DFT results

Compound	Case	Theory	Remark	φ (uncoated substrate) [eV]
clean aluminum (111) surface	ordered monolayer of the phosphonic acid C11H25O3P (R-PO(OH)2 → RPO3H* + ½ H2, R = undecyl), 4.84 molecules/nm², 1 per cell	optB88-vdW on rev-vdW-DF2 geometries	not checked against measurements; noisy by about 0.05 eV	4.26